Calculated properties

AcCdAsO [P4/nmm, #129]
functional: DFT-PBEsol
average electron effective mass: 0.13 m_e

Na₂Li₃SbO₅ [Cm, #8]
functional: AM05
average electron effective mass: 0.45 m_e

ordered AlP₀.₆Sb₀.₄ [Imm2, #44]
functional: OFR2
average electron effective mass: 0.35 m_e

Ge₂Bi₂Se₅ [Cm, #8]
functional: DFT-PBEsol
remark: doubtful: the gap is so narrow that the bands may be inverted
average electron effective mass: 0.16 m_e

CaAg₂S₂ [P3̄m1, #164]
functional: WC
average electron effective mass: 0.14 m_e

fluorite-type magnesium fluoride
functional: DFT-HSE06
average electron effective mass: 0.51 m_e

Ba₂CoB₂O₆ [C2/m, #12]
functional: DFT-r2SCAN
remark: not the ground state; doubtful
average electron effective mass: 5.08 m_e

In₆Al₃GaP₁₀ [Pm, #6]
functional: DFT-r2SCAN
average electron effective mass: 0.18 m_e

GeBi₂S₄ [R3̄m, #166], two-dimensional crystal, 2 layers
functional: DFT-HSE06
average electron effective mass: 0.17 m_e

CdGa₂GeN₄ [I4̄2m, #121]
functional: DFT-HSE06
average electron effective mass: 0.18 m_e

LaBiO₄ [C2/c, #15]
functional: DFT (LDA)
average electron effective mass: 0.38 m_e

TiTeSe₄O₁₂ [P1̄, #2]
functional: mBEEF
average electron effective mass: 1.87 m_e

Rb₂SrSe₂O₈ [R3̄m, #166]
functional: DFT-r2SCAN
average electron effective mass: 0.52 m_e

Zr₂Pd₂AlSb [I4̄2d, #122]
functional: DFT-r2SCAN
remark: doubtful
average electron effective mass: 0.62 m_e

Y4Cd2MgZnAs4O4 [I-42m]
functional: DFT (LDA)
remark: doubtful
average electron effective mass: 1.07 m_e

K2AgBr5 [I4mm]
functional: LAK
average electron effective mass: 0.43 m_e